Mg3(PO4)2·8H2O (C2/m)
functional: r2SCAN+rVV10
electron affinity of the monolayer: 1.02 eV
out-of-plane distance between a layer's outermost nuclei: 6.61 Å
center-to-center distance between adjacent layers in the bulk: 6.50 Å
closest atomic contact between neighboring layers: 1.86 Å

AgCd2AlS4(110) surface (I-42m), AgAlS2 termination above S, from the bulk band edges
functional: DFT-HSE06
EA: 4.23 eV

Mo5Al22(100) surface (Fdd2), Al termination above MoAl
functional: DFT-r2SCAN
out-of-plane displacement of outer aluminum atoms (positive away from the slab centre): -0.01 Å

ZnPtF6 (R-3), interchange of one Pt atom and one Zn atom, charge: 0
functional: DFT-r2SCAN
energy required to interchange two atoms on nearby lattice sites: 3.01 eV

TlGdTe2(0001) surface (R-3m), half a plane of Tl termination above Te, from the bulk band edges
functional: DFT-HSE06
EA: 2.48 eV

ordered Hg0.5Zn0.5S (Pmn21), Tm dopant on a Hg site (Tm_{Hg}), in the growth that favours it most
functional: r2SCAN with HSE06 band edges
formation energy (E_F = E_g/2): 0.62 eV

ordered Mg0.75Zn0.25O (P4/mmm), Al dopant on a Zn site (Al_{Zn})
functional: DFT-HSE06
(1+/0) CTL above the VBM: 4.49 eV
(1+/0) CTL below the CBM: 0.03 eV

Cu2AlSe2S(010) surface (Cc), CuSe termination above CuSe
functional: DFT-r2SCAN
work function Φ: 5.70 eV